Simulation summary

transition-state theory on ωB97M-V//r2SCAN+rVV10 gives the reaction F* + HfCl4 → Cl* + HfFCl3 on a-SiO2 with 4.1 F/nm² (1.45 nm² supercell, gas pressure 10 Pa) (remark: r2SCAN+rVV10 missed its lab check on sticking probabilities; an unconfirmed saddle; one patch of a glass that a learned potential made; the slab has a lower form; with estimated vibrations) a log10 of the net rate per site in s⁻¹ at 150 °C, ignoring competing reactions of -4.9, a log10 of the net rate per site in s⁻¹ at 250 °C, ignoring competing reactions of -4.1, a log10 of the net rate per site in s⁻¹ at 350 °C, ignoring competing reactions of -3.4 and a log10 of the net rate per site in s⁻¹ at 450 °C, ignoring competing reactions of -3.0.